We ran r²SCAN+rVV10 on the band of the antisymmetric C-H stretch of CH3 bonded to N (the lower in wavenumber of 2 such; 2 modes per cell) at the reacting site after the step O-H* + SiMe2(NMe2)2 → O-SiMe(NMe2)2* + CH4 on α-cristobalite SiO2(101) with 4.9 single silanols per nm² (1.6 nm² cell) (remark: the product may have lower forms) and found that its average length of the stretching bonds is 1.099 Å and its Cartesian force constant of the bonded pair projected onto the bond axis is 28.0 eV/Å².
When the band of the Si-H stretch of SiH bonded to three Si (2 modes per cell) at the reacting site before the step SiH2Cl2(g) → SiH2Cl* + Cl* (at two bonded surface atoms (bare Si and bare Si)) on Si(110) slab with H atoms on the remaining surface sites (cell covering 1.3 square nanometres) is calculated with r²SCAN+rVV10, the average length of the stretching bonds is 1.495 Å and the Cartesian force constant of the bonded pair projected onto the bond axis is 15.8 eV/Å².